r2SCAN meta-GGA predicts that Ag on In's site in InAl3P4 in P-43m (an ordered alloy) (remark: this charge state isn't settled) has an Ag–P nearest-neighbour bond length for charge +1 of 2.49 Å, an Ag displacement from the ideal lattice site, charge state +1 of 0.01 Å, an Ag–P nearest-neighbour bond length for charge 0 of 2.45 Å and an Ag displacement from the ideal lattice site, charge state 0 of 0.08 Å.
HSE06 on r2SCAN geometries gives a Ga atom (bonded to 4 O; to 5 O without the defect; 2.08 Å from the defect) at an O vacancy (charge +2; the missing O was bonded to 4 Ga; nearest metals Ga at 2.1 Å, Ga at 2.1 Å, Ga at 2.3 Å, Ga at 2.4 Å and Ga at 3.1 Å) in amorphous Ga$_2$O$_3$ (a-Ga$_2$O$_3$) (remark: such values missed their lab check; a learned potential made the glass) a ⁷¹Ga quadrupolar coupling constant C_Q of -19.3 MHz.
PBEsol on r2SCAN geometries gives Ca diffusion by exchange with a vacancy in hafnium diboride in P6/mmm (on Hf's site, paired with a vacancy of Hf) (remark: not checked against measurements; activation energies built on it missed their lab check) a barrier to migration parallel to the (001) plane of 6.31 eV, an upper-bound activation energy for migration in three dimensions of 9.05 eV and a highest transition-state energy among the impurity hops, referenced to the ground-state impurity–vacancy complex of 4.00 eV.
r2SCAN meta-GGA predicts that a Cl–Be defect pair ($\mathrm{Cl_{C}}$–$\mathrm{Be_{Si}}$) in 4H-silicon carbide (4H polytype, charge +1, on the C site with 4 Si at 1.89 Å and the Si site with 4 C at 1.89 to 1.90 Å, atom: Cl with 1 Be at 2.25 Å and 3 Si at 2.25 to 2.30 Å, part of the defect) has a Cl Bader charge q (ground state) of -0.93 e.
LAK on r2SCAN geometries gives an O atom (bonded to 4 In at 2.07 to 2.24 Å) in amorphous In-Ga-Zn oxide (In:Ga:Zn = 10:1:1) (defect-free, quenched sample 7) (remark: such values missed their lab check; a learned potential made the glass) a nuclear quadrupole coupling constant C_Q of ¹⁷O of 2.11 MHz.
PBEsol on r2SCAN geometries predicts that Ir migration by the vacancy mechanism in TiN in Fm-3m (on Ti's site, paired with a vacancy of Ti) (remark: the same calculation in r2SCAN missed its lab check) has an extrinsic diffusion activation energy (fixed vacancy concentration) of 3.46 eV.
r2SCAN on r2SCAN+rVV10 geometries predicts that a surface Ru atom (bonded to 9 Ru, and to N and Hf of the adsorbate; 0.2 Å above the adsorbate-free surface's top heavy atom; one of 2 alike) beside intact adsorbed Hf(NEt2)4 on Ru(0001) (clean surface) (coverage 0.63 per nm²) has a ground-state q$_{Bader}$(Ru) of -0.07 e and a Bader charge on Ru in the core-hole state, including the charge of the hole of -0.31 e.
r2SCAN+rVV10 gives β-Si$_3$N$_4$(0001) with 6.0 OH and 6.0 NH per nm², after adsorbing 1.3 HCl per nm² (1.50 nm² cell) (remark: a rebuilt layer, which a real surface needn't reach; the starting surface has a lower form) a change in the vacuum level from the unmodified surface, with potentials aligned deep in the slab of 0.03 eV.
G0W0@ωB97X-D3(BJ)//ωB97X-D3(BJ) predicts that gaseous CF3CO (name: trifluoroacetyl radical) (remark: not checked against measurements) has a BE of occupied level 7 (levels counted from the highest, degeneracies grouped) of 16.7 eV, a BE of occupied level 8 (levels counted from the highest, degeneracies grouped) of 17.0 eV, a BE of occupied level 9 (levels counted from the highest, degeneracies grouped) of 17.8 eV, a BE of occupied level 10 (levels counted from the highest, degeneracies grouped) of 18.6 eV, a BE of occupied level 11 (levels counted from the highest, degeneracies grouped) of 19.1 eV and a BE of occupied level 12 (levels counted from the highest, degeneracies grouped) of 21.3 eV.
DD-r2SCAN + one-dimensional multiphonon theory with HSE06 coupling predicts that S at the O position ($\mathrm{S_{O}}$) in ordered Hf$_{0.5}$Zr$_{0.5}$O$_2$ in Pc (on the O site with 2 Hf + 2 Zr neighbours at a mean 2.19 Å, net spin 0 μB at charge +6 and 1 μB at charge +5) (remark: it has rearranged away from the named sites; one charge is never the lowest (negative U); an unsure charge correction; the carrier moves to other atoms on the way, and a lower barrier may exist; a lower structure may be missing; other routes probably dominate; such values missed their lab check badly, and real capture can be far faster) has a σ$_n$(T = 300 K) for direct multiphonon capture of an electron at a defect of charge +6 of 3.4e-19 cm².
HSE06 hybrid DFT predicts that a near-interface Si vacancy, SiO$_2$ on the polar faces of 4H SiC, model no. 4 (1.3 Å into the 4H-SiC from interface 2, the C face, (000-1), of 4H-SiC against SiO2, at a site bonded to 4 C) (remark: one site in one model; one charge is only metastable; the defect moves or rebonds away from this site; this method missed its lab check) has an ε(-1/-2) − E$_{VBM}$, 4H-SiC of 3.51 eV, a thermodynamic charge-transition level ε(-1/-2) below the conduction-band minimum of 4H-SiC of -0.38 eV, an E$_t$ − E$_v$ (-1/-2), a-SiO$_2$ of 6.01 eV, a thermodynamic transition level (-1/-2), energy below the conduction band minimum of amorphous SiO$_2$ of 1.47 eV, an ε(-2/-3) − E$_{VBM}$, 4H-SiC of 4.25 eV and a thermodynamic charge-transition level ε(-2/-3) below the conduction-band minimum of 4H-SiC of -1.12 eV.
r2SCAN+rVV10 gives polar Pca2₁ Hf$_{0.5}$Zr$_{0.5}$O$_2$ with cation-site fractions of 3.12% Y and 3.12% P (stress-free, one quasi-random Hf15Zr15YPO64 cell, uniform polarization reversal with the polar and spacer layers swapping roles) (remark: not checked against measurements) a ΔE between final and initial polarization states, E$_{final}$ − E$_{initial}$, with dopants kept on their original sites of 29.3 meV per formula unit and a ferroelectric polarization P$_s$ along c, half of the total reversal 2P_s of 47.8 μC cm⁻².
PBEsol on rescaled r2SCAN geometries gives N migration by the interstitial mechanism in TaSi2 in P6222 (remark: not checked against measurements; a lower path may have been missed) an E$_m$ in the (001) plane (w/o ZPE) of 0.75 eV and a migration energy E$_m$ within the (001) plane including r2SCAN ZPE of 0.72 eV.
r2SCAN meta-GGA predicts that Os on B's site in ZrB2 in P6/mmm (remark: not checked against measurements; may not be converged with the cell's size) has a dissolution energy of Os with elemental bulk Os and B as reference states of 6.38 eV.
LAK on r2SCAN geometries predicts that an O atom (bonded to 1 Ga and 2 Zn at 1.82 to 1.93 Å) in amorphous Ga-Zn oxide (Ga:Zn = 1:2) (defect-free, quenched sample 6) (remark: such values missed their lab check; a learned potential made the glass; the sign means little, as η is near 1) has a nuclear quadrupole coupling constant C_Q of ¹⁷O of 4.33 MHz.
HSE06 on r2SCAN geometries predicts that crystalline germanium (Fd-3m) with 6.8×10²⁰ cm⁻³ of cadmium impurities occupying 1.56% of the lattice sites (periodic array of neutral dopants, at the undoped r2SCAN lattice, no spin-orbit coupling, conduction band edge taken at L) (remark: this method missed its lab check; the band is ill-defined at some k-points; the Fermi level is uncertain) has a blue shift of the absorption edge of 0.569 eV.
DFT (PBEsol) predicts that the clean TiC(100) surface with an adsorbed Mn_6 cluster (unreacted with the surface) (remark: the same calculation in r2SCAN+rVV10 missed its lab check) has an E(heaped or upright) − E(flat-lying) of 0.43 eV.
PBEsol on HSE06 geometries gives an O–Zr defect pair ($\mathrm{O_{i}}$–$\mathrm{Zr_{Hf}}$) in polar orthorhombic hafnium oxide in Pca2$_1$ (charge -1, spin 1/2, about C1 symmetry, nucleus: Hf with 7 O at 2.05 to 2.22 Å, 2.07 Å from the atom with the most spin) (remark: this charge is never the stable one; the electron may be partly the host's own; the isotropic part lacks core polarization) a ¹⁷⁷Hf Fermi contact hyperfine interaction of -8.01 MHz and an axial part (A∥ − A$_{iso}$)/2 of the ¹⁷⁷Hf hyperfine tensor of -0.34 MHz.
harmonic transition-state theory on optB88-vdW//rev-vdW-DF2 gives the reaction Al(EtCp)(CH3)2* → Al(CH3)2* + (EtCp)* on Al/Ru-terminated RuAl(110) (remark: the same calculation in rev-vdW-DF2 missed its lab check on barriers; further bonds break past the saddle) a log10 k$_b$ (s⁻¹ per site, unit coverages) at 300 °C of 8.9 and a common logarithm of the reaction probability per molecule striking the surface from the gas at 300 °C of 0.0.
r2SCAN meta-GGA gives an O atom (bonded to 2 In and 1 Ga; 3.41 Å from the defect) at an O vacancy holding one H (charge -1; as H on metal; the missing O was bonded to 3 In and 1 Ga; nearest metals In at 2.1 Å, In at 2.2 Å, Ga at 2.5 Å, In at 2.7 Å and In at 3.6 Å) in non-crystalline In-Ga oxide of metal composition In:Ga = 3:1 (remark: not checked against measurements; a learned potential made the glass; it may ionize in a larger cell; metals trap two of the electrons, and in HSE06 such forms are almost never as stable as charge +1; without the cell's charged background, about 0.2 eV higher per unit of positive charge; with the core hole its sign may differ) an initial-state O 1s core-level shift (CLS) from the mean O binding energy in the defect-free film of -0.27 eV and an initial-state contribution to the O 1s binding energy shift, referenced to the same atom with no defect present of -0.10 eV.
rev-vdW-DF2 predicts that an adlayer of chd on Rh(100) (1.16 nm² cell, chd: 1,3-cyclohexadiene) has a φ (coverage 0.9 nm⁻²) of 4.49 eV, a layer-averaged Bader charge of the adsorbates at a surface density of 0.9 nm⁻² of -0.11 e, a φ (coverage 1.7 nm⁻²) of 3.86 eV, a layer-averaged Bader charge of the adsorbates at a surface density of 1.7 nm⁻² of -0.19 e, a φ (coverage 3.4 nm⁻²) of 3.84 eV and a layer-averaged Bader charge of the adsorbates at a surface density of 3.4 nm⁻² of -0.31 e.
PBEsol on r2SCAN geometries predicts that one impact of a neutral 25 eV Ar atom on Cl/Ge(100)-(2×1) (two Cl per dimer, one on each atom) (incident along the normal, on a line that passes 0.90 Å from Cl 2.0 Å above the top and 0.65 Å from Ge at the top, slab at 0 K, at the moment of the greatest force on the projectile) (remark: not checked against measurements; one trajectory, not a mean) has a potential energy relative to the slab at rest and the projectile at infinity of 9.50 eV.
LAK + Landauer transport predicts that magnesium at a Σ19 [1$\bar{1}$0](116) symmetrical tilt grain boundary in body-centered cubic molybdenum (substituting for Mo, 3.27 solute atoms per nm²) (remark: the same calculation in r2SCAN missed its lab check on pure metals' clean boundaries; may not be converged) has an added area-specific resistance vs. the undoped boundary of -0.009 fΩ m², a RA product of 0.887 fΩ m², a mean probability of electron backscattering at the interface of 51.4 % and a conductance per area from the Landauer formula of 0.5797 ×10¹⁵ S/m².
rev-vdW-DF2//r2SCAN+rVV10 gives the reaction BH3(g) → BH2* + H* (dissociative adsorption; BH2 goes to the Ge atom and H to the Sn atom) at neighbouring atoms of two dimers in one row (bare Ge and bare Sn) on 2×1-reconstructed clean Ge(001) (2.56 nm² cell) (remark: not checked against measurements) a reaction energy relative to the separated reactants of -0.60 eV.